Calculated properties

* monoclinic gold tin arsenide AuSnAs in C2, no. 5: LAK (remark: doubtful: the gap is so narrow that the bands may be inverted) harmonic average of the effective mass of holes over crystal directions 0.229 m_e
* cubic VMo intermetallic in Pm-3m, no. 221, (110) surface plane, 6.4-Å-thick slab: DFT-PBEsol surface energy 3.1 J/m²
* Ag2CdSnSe4 in Pm, In substituting for Cd, 1 in 4: DFT (LDA) theoretical energy of the lowest unoccupied state relative to the highest occupied state 0.000 eV
* trigonal barium strontium sulfide Ba2SrS3 in P-3m1, no. 164: PET-MAD-S 1.6 (machine-learned potential) polycrystalline shear modulus in the Voigt-Reuss-Hill approximation 29.32 GPa, VRH Young's modulus 72.95 GPa, elastic stiffness constant C11 83.59 GPa, elastic stiffness constant C12 25.82 GPa, elastic stiffness constant C13 32.42 GPa, elastic stiffness constant C33 78.91 GPa